DFT results

hydroxylated m-HfO2(-111) with 2.3 terminal and 2.3 bridging OH groups per nm², reaction (O)2Hf(NMe2)2* + H2O → (O)2Hf(NMe2)(OH)* + HNMe2 (co-reactant's ligand exchange; following O-H* + Hf(NMe2)4 → O-Hf(NMe2)3* + HNMe2 and then O-H* + O-Hf(NMe2)3* → (O)2Hf(NMe2)2* + HNMe2; the grafted Hf is bonded to four O of the surface), surface supercell of 1.31 nm²
functional: HSE06-D3(BJ)//r2SCAN+rVV10
remark: r2SCAN+rVV10 missed its lab check on barriers; the barrier may be largely the molecule's release from another site
forward reaction barrier from the adsorbed state: 0.85 eV
ETS relative to separated reactants: -0.58 eV
barrier for the back reaction of the adsorbed products: 1.02 eV
overall barrier height, largest energy difference between any state and a later, higher one, counting desorption: 1.22 eV

TiN(111), with a full layer of O in the places of the next N, and H on one O in three, reaction O-H* + HfCl4 → O-HfCl3* + HCl (first ligand exchange), 0.93 nm² cell
functional: rev-vdW-DF2//r2SCAN+rVV10
remark: r2SCAN+rVV10 missed its lab check on barriers; a higher saddle may lie on the way
forward reaction barrier from the adsorbed state: 0.72 eV
ETS relative to separated reactants: -0.42 eV
barrier for the back reaction of the adsorbed products: 1.00 eV
overall barrier height, largest energy difference between any state and a later, higher one, counting desorption: 0.72 eV

amorphous SiO2 with 4.1 OH per nm², etch step (*O)SiF3 + HF(g) → *OH + SiF4(g) (HF breaking the last Si-O back bond; once the site has reacted with 2 HF), at a site where one Si atom starts bonded to F at 1.56, F at 1.57, F at 1.57, O at 1.60 Å, 1.45 nm² cell
functional: ωB97M-V//r2SCAN+rVV10
remark: r2SCAN+rVV10 missed its lab check on barriers; a lower path may exist; one patch of a glass that a learned potential made; one site of one small amorphous model; the surface is metastable, as it has a lower form
intrinsic barrier from the adsorbed state: 1.29 eV
transition state energy with respect to the separated reactants: 0.84 eV
ETS − E_products(ads): 1.18 eV

bare NiSi(010), in the setting Pnma, whose b is the shortest axis, etch step CH3Cl(g) → CH3 (on 1 Si) + Cl (on 1 Si) (CH3Cl breaking its C-Cl bond), 1.13 nm² cell
functional: r2SCAN+rVV10
remark: not checked against measurements; a structure isn't fully relaxed; the surface is metastable, as it has a lower form
intrinsic barrier from the adsorbed state: 0.77 eV
transition state energy with respect to the separated reactants: 0.18 eV
reverse activation energy: 3.22 eV
overall activation barrier (maximum energy increase from any state to a subsequent one): 0.77 eV

clean GaAs(111)B-(2×2) surface, reaction Al(CH3)3(g) → Al(CH3)2* + CH3* (dissociative adsorption) at two atoms of one trimer (bare As and bare As), surface supercell of 1.66 nm²
functional: RPBE//r2SCAN+rVV10
remark: r2SCAN+rVV10 missed its lab check on barriers
forward reaction barrier from the adsorbed state: 1.63 eV
ETS relative to separated reactants: 1.82 eV
reverse activation energy: 1.64 eV
effective energy barrier (largest climb from any state to any later state on the path): 1.82 eV

amorphous Al2O3 with 7.2 OH per nm², carrying the product of Mo(cht)(CO)3 → Mo(cht)(CO)2* + CO, reaction Mo(cht)(CO)2* + H2 → MoH(CO)2(cht·H)*, 1.11 nm² cell
functional: rev-vdW-DF2//r2SCAN+rVV10
remark: not checked against measurements; a higher saddle may lie on the way; one patch of a glass that a learned potential made; the slab has a lower form
transition-state energy relative to the adsorbed state: 1.21 eV
ETS relative to the separated reactants: 1.08 eV

bare (0001) face of ruthenium, reaction HfCp(OMe)3 → Hf(C5H5)(OMe)2* + OMe* (HfCp(OMe)3 = (cyclopentadienyl)trimethoxohafnium), supercell area of 1.01 nm²
functional: r2SCAN+rVV10
remark: this method missed its lab check on barriers
transition-state energy relative to the adsorbed state: 0.57 eV
ETS relative to the separated reactants: -2.44 eV

Cl/Si(100)-(2×1) at one Cl per dimer atom, reaction Cl* + SiH4 → H* + SiH3Cl, supercell area of 1.18 nm²
functional: ωB97M-V//r2SCAN+rVV10
remark: r2SCAN+rVV10 missed its lab check on barriers
transition-state energy relative to the adsorbed state: 1.65 eV
ETS relative to the separated reactants: 1.50 eV